crystal, space group, functional, result
TlPuF₄, P4/mmm, HSE06, "theoretical smallest direct band-gap energy Eg,dir 2.75 eV"
NiC₂N₂H₄S₄, P2₁/c, HSE06, "theoretical smallest direct band-gap energy Eg,dir 3.23 eV; theoretical E_gap with SO coupling 3.21 eV"
C₁₄H₉N₃O₃, P2₁, HSE06, "theoretical smallest direct band-gap energy Eg,dir 3.13 eV; theoretical E_gap with SO coupling 3.03 eV"
RbIn₂CrBr₆, P2₁/c, r2SCAN+U+rVV10, "theoretical smallest direct band-gap energy Eg,dir 1.20 eV"
Sr₂GdTaO₆ (strontium gadolinium tantalate), C2/m, HSE06, "theoretical smallest direct band-gap energy Eg,dir 5.16 eV; theoretical E_gap with SO coupling 5.05 eV"
Na₂LiGaF₆, P2₁/c, HSE06, "theoretical smallest direct band-gap energy Eg,dir 9.00 eV; theoretical E_gap with SO coupling 8.96 eV"
Fe2(OH)3Cl, P21/c, HSE06, "theoretical smallest direct band-gap energy Eg,dir 3.35 eV"
K₆Br₃Cl₂F, C2/m, r2SCAN+rVV10, "theoretical smallest direct band-gap energy Eg,dir 4.99 eV"